Computed values

1. Si-I, gold-iron pair (Au_Si–Fe_i), charge 0, spin 3/2, about Cs symmetry, nucleus: Fe with 9 Si at 2.40 to 2.91 Å and 1 Au at 2.56 Å, part of the defect and with the most spin: HSE06 spin density integrated over the atom's Voronoi cell 2.916 electrons, l = 0 projected spin population in the atom's PAW sphere 0.025 electrons, p contribution to the site's PAW-sphere spin magnetisation 0.017 electrons, d-orbital spin population in the atom's PAW sphere 2.839 electrons
2. diamond-cubic Ge in Fd-3m, antimony–vacancy pair (Sb_Ge–Vac_Ge), at the measured lattice, charge -2, spin 1/2, about Cs symmetry, nucleus: Ge with 3 Ge at 2.48 to 2.53 Å, with the most spin, mean of 2 alike: DD-PBE0 on HSE06 geometries (remark: probably depends on the cell's size) spin density integrated over the atom's Voronoi cell 0.125 electrons
3. rutile SnO2 in P42/mnm, Ag on Sn's site, charge 0, spin 1/2, about C2h symmetry, nucleus: Sn with 6 O at 2.06 to 2.07 Å, 5.73 Å from the atom with the most spin, mean of 4 alike: r²SCAN on HSE06 geometries spin density integrated over the atom's Voronoi cell 0.000 electrons
4. cubic Y2O3 in Ia-3, F on O's site next to interstitial H, charge -1, spin 1/2, about C1 symmetry, nucleus: Y with 6 O at 2.24 to 2.38 Å, 3.66 Å from the atom with the most spin: PBEsol on HSE06 geometries spin density integrated over the atom's Voronoi cell 0.131 electrons
5. 4H-SiC in P63mc, Cl on C's site next to Ti on Si's site, 4H polytype, charge 0, spin 1/2, on the quasi-cubic site of C and the quasi-cubic site of Si, about Cs symmetry, nucleus: C with 3 Si at 1.83 to 1.84 Å and 1 Ti at 2.03 Å, 2.03 Å from the atom with the most spin, mean of 2 alike: r²SCAN on HSE06 geometries (remark: the ground state is unsure) spin density integrated over the atom's Voronoi cell 0.027 electrons
6. monoclinic ZrO2 in P21/c, gallium-vacancy pair (Ga_Zr–Vac_O), charge -2, spin 1/2, on the O site with 3 Zr at a mean 2.09 Å, about C1 symmetry, nucleus: Zr with 7 O at 2.04 to 2.27 Å, 3.46 Å from the atom with the most spin: HSE06 spin density integrated over the atom's Voronoi cell 0.012 electrons, l = 0 projected spin population in the atom's PAW sphere 0.003 electrons, d-orbital spin population in the atom's PAW sphere 0.009 electrons
7. zinc-blende SiGe, rhenium dopant on a silicon site (Re_Si), an ordered alloy, charge +1, spin 1, about Td symmetry, nucleus: Si with 4 Ge at 2.40 Å, 7.85 Å from the atom with the most spin, mean of 12 alike: DD-PBE0 on HSE06 geometries spin density integrated over the atom's Voronoi cell 0.002 electrons
8. alpha-quartz SiO2 in P3221, Hf on Si's site next to interstitial Cu, charge +2, spin 1/2, about C1 symmetry, nucleus: Cu with 4 O at 1.89 to 2.24 Å, part of the defect and with the most spin: r²SCAN on HSE06 geometries spin density integrated over the atom's Voronoi cell 0.693 electrons
9. zinc-blende GaAs in F-43m, Pt on Ga's site, charge -2, spin 1/2, about Cs symmetry, nucleus: Ga with 4 As at 2.44 to 2.48 Å, 4.02 Å from the atom with the most spin, mean of 2 alike: HSE06 spin density integrated over the atom's Voronoi cell 0.019 electrons, l = 0 projected spin population in the atom's PAW sphere 0.003 electrons, p contribution to the site's PAW-sphere spin magnetisation 0.004 electrons, d-orbital spin population in the atom's PAW sphere 0.005 electrons
10. m-HfO2, carbon-titanium pair (C_O–Ti_Hf), charge +1, spin 1/2, on the O site with 3 Hf at a mean 2.08 Å, about C1 symmetry, nucleus: Ti with 1 C at 1.96 Å and 6 O at 1.99 to 2.23 Å, part of the defect, 1.96 Å from the atom with the most spin: PBEsol on HSE06 geometries (remark: this charge is never the stable one) spin density integrated over the atom's Voronoi cell 0.144 electrons
11. hexagonal La2O3 in P-3m1, nitrogen-strontium pair (N_O–Sr_La), charge +3, spin 1/2, on the O site with 4 La at a mean 2.39 Å, about C1 symmetry, nucleus: La with 7 O at 2.34 to 2.78 Å, 3.78 Å from the atom with the most spin, mean of 2 alike: r²SCAN on HSE06 geometries spin density integrated over the atom's Voronoi cell 0.005 electrons
12. α-GaN, fluorine-manganese pair (F_N–Mn_Ga), charge +1, spin 5/2, about Cs symmetry, nucleus: Mn with 3 N at 2.02 to 2.03 Å and 1 F at 2.29 Å, part of the defect and with the most spin: r²SCAN on HSE06 geometries spin density integrated over the atom's Voronoi cell 4.508 electrons
13. diamond (C), substitutional molybdenum impurity (Mo_C), charge -1, spin 1/2, about D2d symmetry, nucleus: C with 4 C at 1.52 to 1.54 Å, 5.06 Å from the atom with the most spin, mean of 4 alike: r²SCAN on HSE06 geometries spin density integrated over the atom's Voronoi cell 0.001 electrons
14. hafnon (HfSiO4), silicon-titanium pair (Si_Hf–Ti_Hf), charge +1, spin 1/2, about C1 symmetry, nucleus: Ti with 7 O at 1.88 to 2.17 Å, part of the defect, 5.41 Å from the atom with the most spin: DD-PBE0 on HSE06 geometries spin density integrated over the atom's Voronoi cell -0.001 electrons
15. β-Si3N4 in P63/m, silver dopant on a silicon site (Ag_Si), charge +1, spin 2, about Cs symmetry, nucleus: Ag with 4 N at 2.02 to 2.05 Å, part of the defect, 2.03 Å from the atom with the most spin: DD-PBE0 on HSE06 geometries (remark: the ground state is unsure) spin density integrated over the atom's Voronoi cell 0.624 electrons
16. HfZrO4 in Pc, Ga on Hf's site next to a vacancy of O, polar orthorhombic phase, Hf and Zr in alternate (001) planes, charge -2, spin 1/2, on the O site with 2 Hf and 1 Zr at a mean 2.11 Å, about C1 symmetry, nucleus: Hf with 6 O at 2.03 to 2.33 Å, 3.3 Å from the atom with the most spin: HSE06 spin density integrated over the atom's Voronoi cell 0.100 electrons, l = 0 projected spin population in the atom's PAW sphere 0.001 electrons, p contribution to the site's PAW-sphere spin magnetisation 0.001 electrons, d-orbital spin population in the atom's PAW sphere 0.075 electrons